Simulation summary

BaAg₂SiSe₂S₂ (C2, monoclinic) by r²SCAN and r²SCAN+rVV10 => static dielectric constant 11.7
Na5NbO5 (C2/c) by r²SCAN => static dielectric constant 7.5
Ca₄YO(BO₃)₃ (Cm, monoclinic) by r²SCAN => static dielectric constant 10.2; vs expt.: static permittivity 12 (single crystal, 298 K, 22 component)
KIn(C₂O₄)₂·4H₂O (I4₁/a, tetragonal) by r²SCAN and r²SCAN+rVV10 => static dielectric constant 5.3
FeIn₂O₄ (I4₁/amd, tetragonal) by r²SCAN+U and PBEsol+U => static dielectric constant 14.9
hexagonal elpasolite Cs₂NaCrF₆ by r²SCAN+U and HSE06 => static dielectric constant 6.1
Bi(SeO₃)Cl (P2₁2₁2₁, orthorhombic) by r²SCAN => static dielectric constant 20.5
α-AlAsO₄ by r²SCAN => static dielectric constant 4.9
alpha-MoO3 (Pnma) by r²SCAN and r²SCAN+rVV10 => static dielectric constant 15.5; vs expt.: static permittivity 18 (298 K, at 1-40 kHz)
CuBe₂GaS₄ (I4̄2m, tetragonal) by r²SCAN => static dielectric constant 8.4
β-BaZn₂P₂ by r²SCAN => static dielectric constant 29.9
LaCoIrO₆ (P312, trigonal) by r²SCAN+U and HSE06 => static dielectric constant 19.7
ZrTiO₄ (P1, triclinic) by r²SCAN => static dielectric constant 29.4; vs expt.: ZrTiO4 (Pbcn): static permittivity 42
baddeleyite-type ScOF by r²SCAN => static dielectric constant 12.3
Y₃AgO₆ (P1̄, triclinic) by r²SCAN => static dielectric constant 15.5
K₂SmP₂S₇ (C2, monoclinic) by r²SCAN and r²SCAN+rVV10 => static dielectric constant 8.0
C4H8Cl2CoO2 (C2/c) by r²SCAN+rVV10 and HSE06 => static dielectric constant 4.0
Zr₂RuPdSb₂ (I4̄2d, tetragonal) by r²SCAN => static dielectric constant 24.1
zinc-blende MgSe (F-43m) by r²SCAN and r²SCAN+rVV10 => static dielectric constant 6.6
Sr₅Ta₄O₁₅ (P3̄c1, trigonal) by r²SCAN => static dielectric constant 34.1; vs expt.: Sr5Ta4O15 (phase not stated): static permittivity 43.5 (ceramic, microwave frequency)
calcite-type ScBO3 (R-3c) by r²SCAN => static dielectric constant 13.1
nalipoite (NaLi₂PO₄) by r²SCAN => static dielectric constant 6.2
LaPtSbO₆ (P312, trigonal) by r²SCAN => static dielectric constant 13.2
Na₂CoS₂ (Ibam, orthorhombic) by r²SCAN and HSE06 => static dielectric constant 9.3
Ba₂CaWO₆ (I4/m, tetragonal) by r²SCAN => static dielectric constant 26.0
Th₃Bi₄ (I4̄3d, cubic) by r²SCAN and r²SCAN+rVV10 => static dielectric constant 38.6
CuFeP₂O₇ (P1, triclinic) by PBEsol+U => static dielectric constant 13.8
MgHgSe₂ (Cm, monoclinic) by r²SCAN and r²SCAN+rVV10 => static dielectric constant 12.6
Cs₂GeS₄ (C2/m, monoclinic) by r²SCAN and r²SCAN+rVV10 => static dielectric constant 6.3
CaInMoF₆ (P3̄1c, trigonal) by r²SCAN+U and HSE06 => static dielectric constant 10.1
YMnF₇ (P2₁/c, monoclinic) by r²SCAN+U and HSE06 => static dielectric constant 7.5
MnSbS₂Cl (Pnma, orthorhombic) by r²SCAN+rVV10 and PBEsol+U => static dielectric constant 27.3